At the r2SCAN+rVV10 level, PbHfO4 [Cmmm] shows an E_f of -2.41 eV atom⁻¹.
At the r2SCAN level, intermetallic Li₂La₃Rh₇ [R3̄m] shows an E_f of -0.54 eV atom⁻¹.